First-principles data

## Cs$_{2}$LiInCl$_{6}$ [R$\bar{3}$m], -0.8% (0001) biaxial strain
PET-OMAD-S+D3(BJ) (machine-learned potential) results
elastic strain energy: 0.532 meV per atom
mean biaxial stress (tension positive): -0.424 GPa

## CoNiSi$_{4}$ [R$\bar{3}$m], -0.8% (0001) biaxial strain
PET-MAD-S 1.6 (machine-learned potential) results
elastic strain energy: 1.740 meV per atom
mean biaxial stress (tension positive): -2.782 GPa

## Nb$_{4}$ZrN$_{5}$ [R$\bar{3}$m]
DFT-LDA results
D$_{calc}$: 8.365 g/cc
average nearest-neighbor distance ⟨d$_{NN}$⟩: 2.186 Å
lattice parameter a: 3.110 Å
c lattice constant: 37.89 Å
average nearest-neighbor distance at the 6-coordinate Zr site: 2.237 Å

## ZrMo$_{5}$N$_{6}$ [C2/m]
DFT (PBE) results
D(E) averaged from about 0.4 eV below to about 0.4 eV above E$_{F}$: 0.404 states/eV per atom

## Sn2GeS6, sheet
DFT (PBEsol) results
ionization potential (IP): 6.60 eV

## PbYPI2 [P-6m2], at p = 6 GPa
rVV10 results
average volume per atom: 34.9 Å³/atom

## PbSnSSe [Pmm2]
DFT (PBE) results
bulk modulus B$_{0}$: 41 GPa

## GeSi$_{3}$O$_{8}$ [C2/m], uniaxial strain ∥ [001]: -1%
rigid-ion Morse (force field) results
average volume per atom: 8.6 Å³/atom

## Li6NBr3 [I4/m], started as I4/m
DFT (PBE) results
ΔH$_{f}$: -1.13 eV/atom

## Ti2VCu3 [P3m1], at 8 GPa
DFT-LDA results
lattice parameter a: 2.528 Å
c lattice constant: 13.14 Å
D$_{calc}$: 7.700 g/cc
average nearest-neighbor distance ⟨d$_{NN}$⟩: 2.511 Å
shortest bond length from Ti to its first coordination sphere: 2.528 Å
longest Ti–X distance (X = first-shell neighbor): 2.786 Å

## Co$_{6}$HfZr$_{2}$Si$_{6}$ [C2/m], uniaxial strain ∥ [100]: -0.75%
PET-OMat-S (machine-learned potential) results
average volume per atom: 13.4 Å³/atom

## rock-salt cesium chloride, at a pressure of 1.5 GPa
GW (G0W0 from LDA) results
theoretical minimum vertical band gap: 7.810 eV
measured: CsCl (Pm-3m) at ambient pressure: band gap 8.1 eV